formula	space group	case	method	result
Ru3Ir(100) slab	No. 44	slab thickness = 8.1 Å	r2SCAN meta-GGA	average nearest-neighbor distance 2.571 Å; slab thickness d between the centres of the outermost atoms 6.561 Å; closest atom–atom distance 2.563 Å
Cr2GaN	R3m	(11-20) surface, 5.7 Å film	DFT (PBEsol)	average nearest-neighbor distance 2.033 Å; slab thickness d between the centres of the outermost atoms 4.393 Å; closest atom–atom distance 1.835 Å
BaAs2Te2Se6(110) slab	No. 2	slab thickness = 8.6 Å	HSE06 hybrid DFT	average nearest-neighbor distance 2.516 Å; slab thickness d between the centres of the outermost atoms 7.280 Å; closest atom–atom distance 2.388 Å
Mn2AsSb(11-20) slab	No. 187	slab thickness = 3.7 Å	r2SCAN meta-GGA	average nearest-neighbor distance 2.542 Å; slab thickness d between the centres of the outermost atoms 2.987 Å; closest atom–atom distance 2.487 Å
NaLiZnTe2(11-20) slab	No. 156	slab thickness = 6.6 Å	HSE06 hybrid DFT	average nearest-neighbor distance 2.723 Å; slab thickness d between the centres of the outermost atoms 4.887 Å; closest atom–atom distance 2.547 Å
PdAuIn2(10-10) slab	No. 164	slab thickness = 7.3 Å	r2SCAN meta-GGA	average nearest-neighbor distance 2.698 Å; slab thickness d between the centres of the outermost atoms 5.637 Å; closest atom–atom distance 2.683 Å
LaPt4CuGa2(11-20) slab	No. 166	slab thickness = 4.2 Å	r2SCAN meta-GGA	average nearest-neighbor distance 2.597 Å; slab thickness d between the centres of the outermost atoms 2.322 Å; closest atom–atom distance 2.539 Å
YScAsTe	R3m	(11-20) surface, 10.0 Å film	r2SCAN meta-GGA	average nearest-neighbor distance 2.727 Å; slab thickness d between the centres of the outermost atoms 8.562 Å; closest atom–atom distance 2.552 Å
KF	Pm-3m	(110) surface, 13.5 Å film	HSE06 hybrid DFT	average nearest-neighbor distance 2.765 Å; slab thickness d between the centres of the outermost atoms 11.36 Å; closest atom–atom distance 2.745 Å
Ir2Rh(001) slab	No. 71	slab thickness = 12.1 Å	r2SCAN meta-GGA	average nearest-neighbor distance 2.623 Å; slab thickness d between the centres of the outermost atoms 10.54 Å; closest atom–atom distance 2.576 Å
Rh2Pd(100) slab	No. 139	slab thickness = 8.1 Å	r2SCAN meta-GGA	average nearest-neighbor distance 2.591 Å; slab thickness d between the centres of the outermost atoms 6.663 Å; closest atom–atom distance 2.515 Å
Sc6Au5Ga	Cmmm	(010) surface, 21.4 Å film	r2SCAN meta-GGA	average nearest-neighbor distance 2.840 Å; slab thickness d between the centres of the outermost atoms 19.18 Å; closest atom–atom distance 2.762 Å
Co2PtNi	I4/mmm	(100) surface, 3.6 Å film	r2SCAN meta-GGA	average nearest-neighbor distance 2.454 Å; slab thickness d between the centres of the outermost atoms 1.851 Å; closest atom–atom distance 2.431 Å
hcp erbium(0001) slab	-	slab thickness = 8.6 Å	DFT (PBEsol)	average nearest-neighbor distance 3.505 Å; slab thickness d between the centres of the outermost atoms 5.710 Å; closest atom–atom distance 3.505 Å
Sc4Rh2CoPd(10-10) slab	No. 166	slab thickness = 5.2 Å	r2SCAN meta-GGA	average nearest-neighbor distance 2.563 Å; slab thickness d between the centres of the outermost atoms 3.874 Å; closest atom–atom distance 2.468 Å
TaSi2C3(11-20) slab	No. 156	slab thickness = 5.6 Å	r2SCAN meta-GGA	average nearest-neighbor distance 1.758 Å; slab thickness d between the centres of the outermost atoms 4.333 Å; closest atom–atom distance 1.407 Å
Y2CoZn(110) slab	No. 225	slab thickness = 9.6 Å	r2SCAN meta-GGA	average nearest-neighbor distance 2.750 Å; slab thickness d between the centres of the outermost atoms 7.468 Å; closest atom–atom distance 2.609 Å
In3Al2Sb5(100) slab	No. 44	slab thickness = 4.5 Å	HSE06 hybrid DFT	average nearest-neighbor distance 2.679 Å; slab thickness d between the centres of the outermost atoms 3.151 Å; closest atom–atom distance 2.615 Å
Ag2ZrCl6(0001) slab	No. 148	slab thickness = 5.8 Å	HSE06 hybrid DFT	average nearest-neighbor distance 2.530 Å; slab thickness d between the centres of the outermost atoms 2.854 Å; closest atom–atom distance 2.480 Å
BaSr2Ag6(10-10) slab	No. 191	slab thickness = 7.1 Å	r2SCAN meta-GGA	average nearest-neighbor distance 2.963 Å; slab thickness d between the centres of the outermost atoms 4.819 Å; closest atom–atom distance 2.736 Å
Cs2TiBr5I	I4mm	(100) surface, 11.5 Å film	HSE06 hybrid DFT	average nearest-neighbor distance 2.816 Å; slab thickness d between the centres of the outermost atoms 11.38 Å; closest atom–atom distance 2.458 Å
Nb6WPt	I4/mmm	(100) surface, 11.4 Å film	r2SCAN meta-GGA	average nearest-neighbor distance 2.744 Å; slab thickness d between the centres of the outermost atoms 9.260 Å; closest atom–atom distance 2.665 Å
AgGa3Al	P63mc	(10-10) surface, 5.1 Å film	DFT (PBEsol)	average nearest-neighbor distance 2.640 Å; slab thickness d between the centres of the outermost atoms 5.861 Å; closest atom–atom distance 2.550 Å
Rh2PdSn(100) slab	No. 139	slab thickness = 4.1 Å	r2SCAN meta-GGA	average nearest-neighbor distance 2.674 Å; slab thickness d between the centres of the outermost atoms 2.180 Å; closest atom–atom distance 2.661 Å
InGaSb2(110) slab	No. 26	slab thickness = 3.9 Å	r2SCAN meta-GGA	average nearest-neighbor distance 2.668 Å; slab thickness d between the centres of the outermost atoms 2.265 Å; closest atom–atom distance 2.622 Å
PdAu2(10-11) slab	No. 166	slab thickness = 3.7 Å	r2SCAN meta-GGA	average nearest-neighbor distance 2.735 Å; slab thickness d between the centres of the outermost atoms 2.410 Å; closest atom–atom distance 2.669 Å
BaScP(100) slab	No. 129	slab thickness = 10.5 Å	r2SCAN meta-GGA	average nearest-neighbor distance 2.848 Å; slab thickness d between the centres of the outermost atoms 8.854 Å; closest atom–atom distance 2.559 Å
WPd3(100) slab	No. 139	slab thickness = 3.8 Å	r2SCAN meta-GGA	average nearest-neighbor distance 2.577 Å; slab thickness d between the centres of the outermost atoms 2.804 Å; closest atom–atom distance 2.533 Å
Bi3AsSe2(010) slab	No. 15	slab thickness = 13.8 Å	r2SCAN meta-GGA	average nearest-neighbor distance 2.793 Å; slab thickness d between the centres of the outermost atoms 12.25 Å; closest atom–atom distance 2.732 Å
Sr3CaZn2	-	(110)-oriented film, ≈8 Å thick, Ca → Ba substitution at the outermost Ca sites	DFT (PBEsol)	average nearest-neighbor distance 3.212 Å; z_max − z_min of the atomic positions 5.802 Å; distance from a substituent to the closest unsubstituted atom of the slab 3.320 Å
Hf2Co6B(111) slab	No. 225	slab thickness = 4.3 Å	r2SCAN meta-GGA	average nearest-neighbor distance 2.078 Å; slab thickness d between the centres of the outermost atoms 2.261 Å; closest atom–atom distance 1.941 Å
ScAlN2(100) slab	No. 129	slab thickness = 12.3 Å	HSE06 hybrid DFT	average nearest-neighbor distance 2.003 Å; slab thickness d between the centres of the outermost atoms 10.71 Å; closest atom–atom distance 1.932 Å